We ran r²SCAN on a Ga atom (bonded to 5 O; 2.92 Å from the defect) at interstitial H (charge -1; as a hydroxyl; nearest metals Ga at 2.3 Å, Ga at 2.5 Å, Ga at 2.6 Å, Zn at 2.7 Å and Ga at 2.9 Å) in gallium zinc oxide (amorphous, 5 Ga per 1 Zn) (remark: not checked against measurements; a learned potential made the glass; metals trap two of the electrons; without the cell's charged background, about 0.2 eV higher per unit of positive charge; with the core hole its sign may differ) and found that its Ga 1s binding energy shift without final-state effects, relative to the Ga average in the defect-free film is 0.30 eV and its initial-state ΔBE(Ga 1s) vs. the same atom without the defect is 0.04 eV. When a Ga atom (bonded to 4 O; 3.25 Å from the defect) at an O vacancy (charge 0; the missing O was bonded to 2 Ga and 1 Zn; nearest metals Ga at 1.7 Å, Ga at 1.7 Å, Zn at 2.8 Å, Ga at 3.2 Å and Ga at 3.3 Å) in amorphous In-Ga-Zn-O (In:Ga:Zn = 1:3:2) is calculated with r²SCAN (remark: not checked against measurements; a learned potential made the glass; with the core hole its sign may differ), the Ga 1s binding energy shift without final-state effects, relative to the Ga average in the defect-free film is -0.19 eV and the initial-state ΔBE(Ga 1s) vs. the same atom without the defect is 0.07 eV. When a Ga atom (bonded to 5 O; 2.44 Å from the defect) at interstitial H (charge +1; as a hydroxyl; nearest metals Zn at 2.3 Å, Ga at 2.4 Å, Zn at 2.8 Å, Ga at 3.0 Å and Ga at 3.1 Å) in gallium zinc oxide (amorphous, 2 Ga per 1 Zn) is calculated with r²SCAN (remark: not checked against measurements; a learned potential made the glass; without the cell's charged background, about 0.2 eV higher per unit of positive charge; with the core hole its sign may differ), the Ga 1s binding energy shift without final-state effects, relative to the Ga average in the defect-free film is -0.02 eV and the initial-state ΔBE(Ga 1s) vs. the same atom without the defect is 0.02 eV. We ran r²SCAN on a Ga atom (bonded to 4 O; 2.93 Å from the defect) at interstitial H (charge -1; as H on metal; nearest metals Ga at 1.6 Å, Ga at 2.0 Å, Ga at 2.9 Å, In at 3.0 Å and Zn at 3.3 Å) in amorphous In-Ga-Zn-O (In:Ga:Zn = 1:3:6) (remark: not checked against measurements; a learned potential made the glass; usually not the lowest form at this charge; without the cell's charged background, about 0.2 eV higher per unit of positive charge; with the core hole its sign may differ) and found that its Ga 1s binding energy shift without final-state effects, relative to the Ga average in the defect-free film is 0.09 eV and its initial-state ΔBE(Ga 1s) vs. the same atom without the defect is -0.02 eV. When a Ga atom (bonded to 5 O; to 4 O without the defect; 2.32 Å from the defect) at an O vacancy with one H 6.8 Å away (charge +1; as H on metal; the missing O was bonded to 2 In, 1 Ga and 1 Zn; the metals nearest to the vacant site are Zn at 1.9 Å, In at 1.9 Å, Ga at 2.3 Å, In at 2.5 Å and In at 3.4 Å) in amorphous In-Ga-Zn oxide (In:Ga:Zn = 3:2:1) is calculated with r²SCAN (remark: not checked against measurements; a learned potential made the glass; includes a lasting rearrangement of the glass; without the cell's charged background, about 0.2 eV higher per unit of positive charge; with the core hole its sign may differ), the Ga 1s binding energy shift without final-state effects, relative to the Ga average in the defect-free film is 0.28 eV and the initial-state ΔBE(Ga 1s) vs. the same atom without the defect is 0.42 eV. We ran r²SCAN on a Ga atom (bonded to 4 O; 3.84 Å from the defect) at interstitial H (charge +1; as a hydroxyl; nearest metals Ga at 2.4 Å, In at 2.6 Å, Ga at 2.7 Å, Ga at 2.9 Å and Ga at 3.0 Å) in indium gallium oxide (amorphous, 1 In per 5 Ga) (remark: not checked against measurements; a learned potential made the glass; without the cell's charged background, about 0.2 eV higher per unit of positive charge; with the core hole its sign may differ) and found that its Ga 1s binding energy shift without final-state effects, relative to the Ga average in the defect-free film is -0.24 eV and its initial-state ΔBE(Ga 1s) vs. the same atom without the defect is -0.01 eV. When a Ga atom (bonded to 6 O; 3.47 Å from the defect) at an O vacancy holding one H (charge +1; as H on metal; the missing O was bonded to 3 Ga; nearest metals Ga at 1.6 Å, Ga at 2.8 Å, Ga at 3.0 Å, Ga at 3.1 Å and Ga at 3.3 Å) in amorphous Ga2O3 is calculated with r²SCAN (remark: not checked against measurements; a learned potential made the glass; without the cell's charged background, about 0.2 eV higher per unit of positive charge; with the core hole its sign may differ), the Ga 1s binding energy shift without final-state effects, relative to the Ga average in the defect-free film is -0.59 eV and the initial-state ΔBE(Ga 1s) vs. the same atom without the defect is 0.01 eV. When a Ga atom (bonded to 4 O; 3.04 Å from the defect) at an O vacancy with one H 3.2 Å away (charge -1; as H on metal; the missing O was bonded to 3 In and 1 Ga; the metals nearest to the vacant site are Zn at 1.4 Å, In at 1.8 Å, In at 2.3 Å, Ga at 3.0 Å and Ga at 3.5 Å) in a-InGaZnO4 at a low density of 5.53 g/cm³ is calculated with r²SCAN (remark: not checked against measurements; a learned potential made the glass; metals trap two of the electrons, and in HSE06 such forms are almost never as stable as charge +1; includes a lasting rearrangement of the glass; without the cell's charged background, about 0.2 eV higher per unit of positive charge; with the core hole its sign may differ), the Ga 1s binding energy shift without final-state effects, relative to the Ga average in the defect-free film is 0.60 eV and the initial-state ΔBE(Ga 1s) vs. the same atom without the defect is 0.06 eV.